Computed values

Calculations on interstitial Li neighboring C incorporated on the O sublattice in monoclinic hafnium dioxide (charge -1, on the O site with 4 Hf at 2.14 to 2.25 Å, atom: Hf with 6 O at 2.11 to 2.31 Å, 1 C at 2.13 Å and 1 Li at 2.40 Å, 2.1 Å from the defect) with r²SCAN yield a ground-state q_Bader(Hf) of 2.46 e and a Bader charge difference Δq of Hf (defective minus pristine crystal) of -0.19 e.
With PBEsol, we obtain for the band of the Si-O stretch of O bonded to Hf and Si (mixed with the Hf-O stretch of O bonded to Hf and Si; one mode per cell) at the reacting site before the step O-HfCl3* + H2Se → O-HfCl2(SeH)* + HCl (earlier: HfCl4 binds at O-H and loses Cl as HCl) on α-cristobalite SiO2(101) surface with 4.9 single silanol groups per nm² (lateral cell size 1.6 nm²) (remark: not checked against measurements) a per-cell infrared absorption intensity for light polarized normal to the surface of 330 km/mol.